Calculated properties

compound & case & functional & remark & result \\
\hline
Ne + Ni system (two neutral atoms in free space) & lowest-energy electronic solution found, head-on encounter, energy as E_CM & scalar-relativistic r²SCAN & not checked against measurements & turning-point distance for a collision energy of 1 eV 1.762 angstrom; turning-point distance for a collision energy of 3 eV 1.522 angstrom; turning-point distance for a collision energy of 10 eV 1.269 angstrom; turning-point distance for a collision energy of 30 eV 1.058 angstrom; turning-point distance for a collision energy of 100 eV 0.819 angstrom; turning-point distance for a collision energy of 300 eV 0.599 angstrom \\
Kr + Pd system (two neutral atoms in free space) & lowest-energy electronic solution found, head-on encounter, energy as E_CM & scalar-relativistic Hartree-Fock & not checked against measurements & turning-point distance for a collision energy of 1000 eV 0.659 angstrom; turning-point distance for a collision energy of 3000 eV 0.4684 angstrom \\
Xe + Ir system (two neutral atoms in free space) & lowest-energy electronic solution found, head-on encounter, energy as E_CM & scalar-relativistic r²SCAN & not checked against measurements; lacks spin-orbit coupling, which matters here & turning-point distance for a collision energy of 1 eV 2.185 angstrom; turning-point distance for a collision energy of 3 eV 2.017 angstrom; turning-point distance for a collision energy of 10 eV 1.794 angstrom; turning-point distance for a collision energy of 30 eV 1.551 angstrom; turning-point distance for a collision energy of 100 eV 1.276 angstrom \\
an isolated pair of neutral Si and Cl atoms & lowest electronic state found, head-on collision, by centre-of-mass energy & scalar-relativistic Hartree-Fock & not checked against measurements & turning-point distance for a collision energy of 1 eV 1.600 angstrom; turning-point distance for a collision energy of 3 eV 1.533 angstrom; turning-point distance for a collision energy of 10 eV 1.389 angstrom; turning-point distance for a collision energy of 30 eV 1.194 angstrom; turning-point distance for a collision energy of 100 eV 0.911 angstrom; turning-point distance for a collision energy of 300 eV 0.639 angstrom \\
Rh + Au system (two neutral atoms in free space) & lowest-energy electronic solution found, head-on encounter, energy as E_CM & scalar-relativistic r²SCAN & not checked against measurements & turning-point distance for a collision energy of 1000 eV 0.741 angstrom; turning-point distance for a collision energy of 3000 eV 0.545 angstrom \\
an isolated pair of neutral Mg and Br atoms & lowest electronic state found, head-on collision, by centre-of-mass energy & scalar-relativistic MP2 & not checked against measurements & turning-point distance for a collision energy of 1 eV 1.753 angstrom; turning-point distance for a collision energy of 3 eV 1.670 angstrom; turning-point distance for a collision energy of 10 eV 1.493 angstrom; turning-point distance for a collision energy of 30 eV 1.246 angstrom; turning-point distance for a collision energy of 100 eV 0.930 angstrom; turning-point distance for a collision energy of 1000 eV 0.4749 angstrom \\
Ru + Sb system (two neutral atoms in free space) & lowest-energy electronic solution found, head-on encounter, energy as E_CM & scalar-relativistic LDA & not checked against measurements & turning-point distance for a collision energy of 1 eV 1.845 angstrom; turning-point distance for a collision energy of 3 eV 1.787 angstrom; turning-point distance for a collision energy of 10 eV 1.654 angstrom; turning-point distance for a collision energy of 30 eV 1.465 angstrom; turning-point distance for a collision energy of 100 eV 1.210 angstrom; turning-point distance for a collision energy of 300 eV 0.956 angstrom \\
Sr + Te system (two neutral atoms in free space) & lowest-energy electronic solution found, head-on encounter, energy as E_CM & scalar-relativistic LDA & not checked against measurements & turning-point distance for a collision energy of 1 eV 2.109 angstrom; turning-point distance for a collision energy of 3 eV 2.024 angstrom; turning-point distance for a collision energy of 10 eV 1.830 angstrom; turning-point distance for a collision energy of 30 eV 1.559 angstrom; turning-point distance for a collision energy of 100 eV 1.237 angstrom; turning-point distance for a collision energy of 300 eV 0.952 angstrom \\
an isolated pair of neutral S and Tl atoms & lowest electronic state found, head-on collision, by centre-of-mass energy & scalar-relativistic r²SCAN & not checked against measurements & turning-point distance for a collision energy of 300 eV 0.848 angstrom; turning-point distance for a collision energy of 1000 eV 0.609 angstrom; turning-point distance for a collision energy of 3000 eV 0.4257 angstrom \\
Mo + Cs system (two neutral atoms in free space) & lowest-energy electronic solution found, head-on encounter, energy as E_CM & scalar-relativistic PBE0 & not checked against measurements & turning-point distance for a collision energy of 1000 eV 0.714 angstrom; turning-point distance for a collision energy of 3000 eV 0.512 angstrom \\
an isolated pair of neutral C and In atoms & lowest electronic state found, head-on collision, by centre-of-mass energy & scalar-relativistic Hartree-Fock & not checked against measurements & turning-point distance for a collision energy of 1 eV 1.697 angstrom; turning-point distance for a collision energy of 3 eV 1.599 angstrom; turning-point distance for a collision energy of 10 eV 1.391 angstrom; turning-point distance for a collision energy of 30 eV 1.130 angstrom; turning-point distance for a collision energy of 100 eV 0.848 angstrom; turning-point distance for a collision energy of 300 eV 0.632 angstrom \\
an isolated pair of neutral N and Tc atoms & lowest electronic state found, head-on collision, by centre-of-mass energy & scalar-relativistic ωB97M-V & not checked against measurements & turning-point distance for a collision energy of 1000 eV 0.421 angstrom; turning-point distance for a collision energy of 3000 eV 0.2737 angstrom \\
Cr + Rh system (two neutral atoms in free space) & lowest-energy electronic solution found, head-on encounter, energy as E_CM & scalar-relativistic CCSD(T) & not checked against measurements; less sure, as one determinant describes the pair poorly & turning-point distance for a collision energy of 1 eV 1.643 angstrom; turning-point distance for a collision energy of 3 eV 1.561 angstrom \\
O + Zr system (two neutral atoms in free space) & lowest-energy electronic solution found, head-on encounter, energy as E_CM & scalar-relativistic r²SCAN & not checked against measurements & turning-point distance for a collision energy of 300 eV 0.644 angstrom; turning-point distance for a collision energy of 1000 eV 0.4326 angstrom; turning-point distance for a collision energy of 3000 eV 0.2817 angstrom \\
O + Ag system (two neutral atoms in free space) & lowest-energy electronic solution found, head-on encounter, energy as E_CM & scalar-relativistic r²SCAN & not checked against measurements & turning-point distance for a collision energy of 1 eV 1.518 angstrom; turning-point distance for a collision energy of 3 eV 1.440 angstrom; turning-point distance for a collision energy of 10 eV 1.289 angstrom; turning-point distance for a collision energy of 30 eV 1.099 angstrom; turning-point distance for a collision energy of 100 eV 0.861 angstrom; turning-point distance for a collision energy of 300 eV 0.655 angstrom \\
Ar + I system (two neutral atoms in free space) & lowest-energy electronic solution found, head-on encounter, energy as E_CM & scalar-relativistic CCSD(T) & not checked against measurements & turning-point distance for a collision energy of 1 eV 2.520 angstrom; turning-point distance for a collision energy of 3 eV 2.201 angstrom; turning-point distance for a collision energy of 10 eV 1.832 angstrom; turning-point distance for a collision energy of 30 eV 1.494 angstrom; turning-point distance for a collision energy of 100 eV 1.164 angstrom; turning-point distance for a collision energy of 300 eV 0.864 angstrom \\
an isolated pair of neutral Cd and Xe atoms & lowest electronic state found, head-on collision, by centre-of-mass energy & scalar-relativistic Hartree-Fock & not checked against measurements & turning-point distance for a collision energy of 1 eV 2.882 angstrom; turning-point distance for a collision energy of 3 eV 2.402 angstrom; turning-point distance for a collision energy of 10 eV 1.952 angstrom; turning-point distance for a collision energy of 30 eV 1.600 angstrom; turning-point distance for a collision energy of 100 eV 1.266 angstrom; turning-point distance for a collision energy of 300 eV 1.006 angstrom \\
Ne + K system (two neutral atoms in free space) & lowest-energy electronic solution found, head-on encounter, energy as E_CM & scalar-relativistic LDA & not checked against measurements & turning-point distance for a collision energy of 1 eV 1.953 angstrom; turning-point distance for a collision energy of 3 eV 1.713 angstrom; turning-point distance for a collision energy of 10 eV 1.429 angstrom; turning-point distance for a collision energy of 30 eV 1.133 angstrom; turning-point distance for a collision energy of 100 eV 0.806 angstrom; turning-point distance for a collision energy of 300 eV 0.591 angstrom \\
La + Ir system (two neutral atoms in free space) & lowest-energy electronic solution found, head-on encounter, energy as E_CM & scalar-relativistic ωB97M-V & not checked against measurements; lacks spin-orbit coupling, which matters here & turning-point distance for a collision energy of 1 eV 1.737 angstrom; turning-point distance for a collision energy of 3 eV 1.699 angstrom; turning-point distance for a collision energy of 10 eV 1.604 angstrom; turning-point distance for a collision energy of 30 eV 1.453 angstrom; turning-point distance for a collision energy of 100 eV 1.233 angstrom; turning-point distance for a collision energy of 300 eV 1.013 angstrom \\
Cu + Pd system (two neutral atoms in free space) & lowest-energy electronic solution found, head-on encounter, energy as E_CM & scalar-relativistic CCSD(T) & not checked against measurements; less sure, as one determinant describes the pair poorly & turning-point distance for a collision energy of 1 eV 1.838 angstrom; turning-point distance for a collision energy of 3 eV 1.725 angstrom; turning-point distance for a collision energy of 30 eV 1.321 angstrom \\
Zn + Hg system (two neutral atoms in free space) & lowest-energy electronic solution found, head-on encounter, energy as E_CM & scalar-relativistic LDA & not checked against measurements & turning-point distance for a collision energy of 1 eV 2.128 angstrom; turning-point distance for a collision energy of 3 eV 1.927 angstrom; turning-point distance for a collision energy of 10 eV 1.671 angstrom; turning-point distance for a collision energy of 30 eV 1.424 angstrom; turning-point distance for a collision energy of 100 eV 1.151 angstrom; turning-point distance for a collision energy of 300 eV 0.906 angstrom \\
Ga + Sb system (two neutral atoms in free space) & lowest-energy electronic solution found, head-on encounter, energy as E_CM & scalar-relativistic MP2 & not checked against measurements & turning-point distance for a collision energy of 1 eV 1.926 angstrom; turning-point distance for a collision energy of 3 eV 1.811 angstrom; turning-point distance for a collision energy of 10 eV 1.609 angstrom; turning-point distance for a collision energy of 30 eV 1.376 angstrom; turning-point distance for a collision energy of 100 eV 1.111 angstrom; turning-point distance for a collision energy of 300 eV 0.886 angstrom \\
an isolated pair of neutral Ag and Te atoms & lowest electronic state found, head-on collision, by centre-of-mass energy & scalar-relativistic r²SCAN & not checked against measurements & turning-point distance for a collision energy of 1 eV 1.991 angstrom; turning-point distance for a collision energy of 3 eV 1.896 angstrom; turning-point distance for a collision energy of 10 eV 1.713 angstrom; turning-point distance for a collision energy of 30 eV 1.492 angstrom; turning-point distance for a collision energy of 100 eV 1.227 angstrom; turning-point distance for a collision energy of 300 eV 0.983 angstrom \\
Li + Os system (two neutral atoms in free space) & lowest-energy electronic solution found, head-on encounter, energy as E_CM & scalar-relativistic ωB97M-V & not checked against measurements & turning-point distance for a collision energy of 300 eV 0.535 angstrom; turning-point distance for a collision energy of 1000 eV 0.3517 angstrom; turning-point distance for a collision energy of 3000 eV 0.2206 angstrom \\